Computed values

When Ge substituting for Sn (GeSn) in orthorhombic RuAgSn4 (#69) (1 in every 16 substituted) is calculated with HSE06, the D(E) averaged from about 0.4 eV below to about 0.4 eV above EF is 0.285 states/eV per atom.
When Mg2PtAg3O6 (C2/m) is calculated with LDA, the D(E) averaged from about 0.4 eV below to about 0.4 eV above EF is 0.478 states/eV per atom.
When Au substituting for Zn (AuZn) in tetragonal BaZnGe3 (#107) (1 in every 5 substituted) is calculated with GGA-PBEsol, the D(E) averaged from about 0.4 eV below to about 0.4 eV above EF is 0.318 states/eV per atom.
When neutral antisite Pd on the Ni sublattice (PdNi) (next to 10 Ni and 2 Pt) in monoclinic PtPdNi3 (#12) (pure-element reservoirs, 30-atom supercell) is calculated with LDA (remark: doubtful: it includes the strain energy of another functional's geometry), the defect formation energy is -0.13 eV.
When Ga substituting for Al (GaAl) (site 1 of 3) in orthorhombic MgLa2Zn3Al4 (#21) (1 in every 12 substituted) is calculated with r²SCAN+SOC (remark: doubtful: it includes the strain energy of another functional's geometry), the substitution energy is -0.08 eV.
When a neutral vacant In site (VIn) (site 5 of 7) in rhombohedral In7N2P2Sb3 (#160) (pure-element reservoirs, 42-atom supercell) is calculated with HSE06 (remark: doubtful: it includes the strain energy of another functional's geometry), the defect formation energy is 1.35 eV.
When O substituting for N (ON) in hexagonal Sc3SnN2 (#194) (1 in every 12 substituted) is calculated with r²SCAN, the lattice parameter a is 3.259 Å, the c lattice constant is 19.51 Å, the average distance from the impurity site to the 6 nearest atoms is 2.277 Å and the volume change per atom is -0.211 %.
We ran HSE06 on Cd substituting for Cu (CdCu) (next to 6 Hf and 3 Zn) in trigonal HfCuZn (#157) (1 in every 9 substituted) and found that its D(E) averaged from about 0.4 eV below to about 0.4 eV above EF is 0.445 states/eV per atom.
When Ge substituting for Ga in LiAgGa2S4 (I-42m) (1 in 8) is calculated with GGA-PBEsol, the theoretical widest DOS gap near the Fermi level EF is 0.741 eV and the theoretical highest occupied to lowest unoccupied eigenvalue gap is 0.000 eV.
When orthorhombic Sc2HfZr3Al6 (#44) is calculated with PET-OMAD-S (machine-learned potential), the transverse sound velocity vt of the polycrystalline aggregate is 3.111 km/s and the Debye temperature from elastic constants is 388.2 K.
When hexagonal Ba2AuCuAs2 (#187) is calculated with GGA-PBEsol, the lowest optical-branch frequency at the BZ center (negative for an imaginary mode) is 60.12 1/cm.
We ran BEEF-vdW on monoclinic Zr10IrSb5 (#5) and found that its D(E) averaged from about 0.4 eV below to about 0.4 eV above EF is 0.829 states/eV per atom.
We ran HSE06 on neutral antisite Sn on the Ge sublattice (SnGe) (site 2 of 7) in monoclinic Sn6Ge7Si3 (#6) (32 atoms per supercell) and found that its theoretical highest occupied to lowest unoccupied eigenvalue gap is 0.000 eV.
We ran r²SCAN+SOC on Ta substituting for Hf (TaHf) in tetragonal HfTi4N5 (#139) (1 in every 5 substituted) (remark: doubtful: it includes the strain energy of another functional's geometry) and found that its substitution energy is 1.39 eV.
When a neutral Se interstitial (Se_i) in monoclinic TaW3SSe7 (#6) (pure-element reservoirs, 24-atom supercell) is calculated with r²SCAN (remark: doubtful: it includes the strain energy of another functional's geometry), the defect formation energy is 3.16 eV.
We ran r²SCAN+D3(BJ) on Cl substituting for O (ClO) (next to 2 Ag) in orthorhombic Ba2AgO3 (#71) (1 in every 15 substituted) and found that its D(E) averaged from about 0.4 eV below to about 0.4 eV above EF is 0.081 states/eV per atom.
When the tetragonal Nb2MnSi2 (100) surface (#127) (9.5 Å thick film) is calculated with HISS (remark: not the ground state; doubtful), the net magnetization is 0.50 μB per atom.
When the (100) surface of TbAu2Si2 (I4/mmm) (4.2 Å film) is calculated with GGA-PBEsol, the theoretical band gap is 0.00 eV.
We ran r²SCAN+rVV10 on neutral antisite Pd on the Al sublattice (PdAl) in tetragonal FePd6Al (#123) (32 atoms per supercell) and found that its D(E) averaged from about 0.4 eV below to about 0.4 eV above EF is 0.755 states/eV per atom, its spin polarization around the Fermi energy is -22.51 %, its net spin magnetisation per cell is 18.32 μ_B and its largest local spin magnetic moment μ_spin is 3.569 μ_B.
We ran DD-PBE0 on P substituting for O (PO) (next to 2 Ca and 3 In) in orthorhombic CaIn2O4 (#63) (1 in every 16 substituted) and found that its theoretical highest occupied to lowest unoccupied eigenvalue gap is 1.547 eV, its net spin magnetisation per cell is 1 μ_B and its largest local spin magnetic moment μ_spin is 0.417 μ_B.
We ran HSE06 on the (10-10) surface of Hf2V3Fe (P63/mmc) (13.3 Å film) and found that its WF is 3.43 eV.
When the monoclinic FePTe (001) surface (#14) (11.0 Å thick film) is calculated with HSE06, the theoretical band gap is 0.00 eV.
When neutral antisite P on the Ga sublattice (PGa) (next to 3 As and 1 P) in monoclinic Ga2Al5PAs6 (#8) (28 atoms per supercell) is calculated with r²SCANh, the theoretical widest DOS gap near the Fermi level EF is 0.594 eV and the theoretical highest occupied to lowest unoccupied eigenvalue gap is 0.504 eV.
When orthorhombic MgHg4S4Se (#44) is calculated with optPBE-vdW, the theoretical band gap is 0.00 eV.